DFT results

Formula  Space group  Case  Functional  Remark  Result
aqueous cleavage of the Sb-O bond of Sb(OH)2-OSb(OH)2 (a cluster model of the native oxide of a III-V compound of Sb) by HCl  -  associative mechanism, 3 additional explicit waters, preformed etchant complex at 1 mol/L  ωB97M-V/SMD//B3LYP-D4  this method missed its lab check; in ωB97M-V/SMD it lies below a neighboring minimum, so is no barrier from that side  ΔG_TS1 referenced to the separate reactants (Sb–Cl bond making and H transfer, T = 25 °C) 7.1 kJ mol⁻¹
interstitial H atom in the vicinity of the a-HfO2/a-Al2O3 interface  -  distance to interface 2 = 4.5 Å, in a-HfO2, CN(O) = 1 at q = +1, CN(Hf) = 2 at q = -1  HSE06  one site in one model; the H stays a proton, with its electrons on the stack's own atoms; this method missed its lab check  a_iso (177Hf, atom with the most spin, q = 0) 163.2 MHz
orthorhombic WAlB  #63  relaxed using the r2SCAN functional, c the shortest axis and b the longest  HSE06  -  ⟨vF⟩ 6.36 ×10⁵ m/s
CH3CHC(O)CHCCHCHC adsorbed on the Ru (0001) facet  -  -  rev-vdW-DF2  -  sum of net atomic Bader charges over the adsorbate -1.42 e; work function change upon adsorption at one adsorbate per 1.02 nm² -0.76 eV; maximum harmonic vibrational wavenumber of the adsorbate 3045 cm^-1
the reaction 53/3 CuAl2(s) + Cu(dmap)2(g) → 2/3 Al2O3(s) + 10/3 Al4C3(s) + 56/3 CuAl(s) + 2 AlN(s) + 12 H2(g)  -  dmap: 1-dimethylamino-2-propoxide  optB88-vdW//rev-vdW-DF2  this method missed its lab check, putting depositions too far uphill  reaction energy (electronic) -17.44 eV; reaction free energy at 200 °C with each gas at 1 bar -25.18 eV; reaction free energy at 300 °C with each gas at 1 bar -26.21 eV; reaction free energy at 400 °C with each gas at 1 bar -27.25 eV
Cu single atom + V_S(top) + V_S(bottom), same column, in free-standing 1H-WS2 monolayer  -  where the atom settles on the sheet  r2SCAN+rVV10  -  q_Bader(Cu) 0.13 e; Hirshfeld spin moment of Cu 0.07 Bohr magnetons; total magnetisation 1 Bohr magnetons; distance of closest approach between Cu and W atoms 2.57 Å
hexagonal SrPtSb  #187  DFT-r2SCAN optimised crystal structure  LAK  without dispersion, so weakly bound layers or chains may lie too far apart  ⟨vF⟩ 7.74 ×10⁵ m/s
amorphous InGaZnO_x (In/Ga/Zn molar ratio 3/1/2)  -  In atom (with a share of the trapped electrons; neighbours O at 2.05, 2.10 and 2.23 Å; nearest metal In at 2.82 Å; 4.08 Å from the defect) at an O vacancy holding one H (charge -1; as H on metal; the missing O was bonded to 3 In and 1 Zn; nearest metals Zn at 1.7 Å, In at 2.1 Å, In at 2.4 Å, In at 2.5 Å and In at 3.5 Å)  r2SCAN  not checked against measurements; a learned potential made the glass; it may ionize in a larger cell; metals trap two of the electrons, and in HSE06 such forms are almost never as stable as charge +1; without the cell's charged background, about 0.2 eV higher per unit of positive charge; with the core hole its sign may differ  initial-state In 1s core-level binding energy shift relative to the In average in the defect-free film 0.11 eV; initial-state ΔBE(In 1s) vs. the same atom without the defect 0.33 eV